DFT results

DFT-r2SCAN gives B2 CuPd (#221) a ratio of the second-largest to the largest principal plasma energy of 1, a solar absorptance α$_{s}$ (flat surface) of 36 %, a T$_{vis}$ (daylight, 10 nm thick film) of 25 %, a −ε′/ε″ (633 nm) of 0.39, a reflectance at 633 nm of 62 % and a polarised reflectance contrast ΔR at 633 nm of 0 points.
a learned potential, quasi-harmonic to first order, on a structure that the potential relaxed and DFT didn't gives ZnTi4N3 (Cmcm) a MLIP-predicted CLTE at T = 300 K, averaged over the three axes of 7.7 10⁻⁶/K, a linear thermal expansivity α averaged over 300–1000 K with a machine-learned force field of 9.0 10⁻⁶/K, a Grüneisen parameter γ at 300 K (MLIP) of 1.56, a MLIP-predicted isochoric thermal pressure coefficient at 300 K of 4.47 MPa/K, a linear thermal expansion coefficient along the a axis at 300 K from a machine-learning potential of 7.0 10⁻⁶/K and a coefficient of thermal expansion in the b direction at 300 K calculated with a machine learning interatomic potential of 9.2 10⁻⁶/K.